formula  system  theory  remark  result
the Ru adatom on hcp Ru(10-10)  ideal cut, lowest-energy termination  RPBE  not checked against measurements; may include the magnetism of the slab's underside; uses lower magnetic states in which it wasn't relaxed  formation energy (against the bulk) 0.68 eV
Ir(acac)2 on Ir(211)  acac: acetylacetonate  RPBE//rev-vdW-DF2  the same calculation in rev-vdW-DF2 missed its lab check  formation energy (against Ir(s), CH4(g), H2O(g) and H2(g)) 12.05 eV
CH2CHCCH2 on the (110) surface of molybdenum  -  optB88-vdW//rev-vdW-DF2  the same calculation in rev-vdW-DF2 missed its lab check  formation energy (against CH4(g) and H2(g)) 2.15 eV
interstitial N2 in a-InGaZnO4 (cooling rate 270 K/ps)  void-adjacent site where it sits as molecular N2 in charge state 0, neither N bonded to a metal, E_F at the CBM, relative to N2 gas  HSE  a learned potential made the glass; not checked against measurements; without dispersion; one site in one model  formation energy (charge 0) 0.89 eV
CH2CHCH on Rh(111) with 9.9 preadsorbed O atoms per nm²  lateral cell area: 1.01 nm²  r²SCAN+rVV10//rev-vdW-DF2  the same calculation in rev-vdW-DF2 missed its lab check on clean surfaces; the layer rearranges into a higher form than its reference, and a lower one may exist; the search may have missed a lower arrangement of the layer; the slab's lower magnetic state isn't used  formation energy (against CH4(g) and H2(g)) 3.73 eV; change in adsorption energy from the clean surface (positive if weaker) 1.30 eV